With r²SCAN+rVV10, we obtain for C substituting for Si at the coincidence interface of Si-terminated CoSi2(111) with two sheets of graphene (one solute atom per 1.10 nm², matched at 3:7 surface cells, rotated by 10.9°, graphene strained by 0.1% and 0.1%) (remark: not checked against measurements; an idealized interface, with no sites tried inside the graphene) a fracture-surface segregation energy of a substitutional solute relative to bulk CoSi2, solute on the CoSi2 side (negative if bound) of -0.73 eV.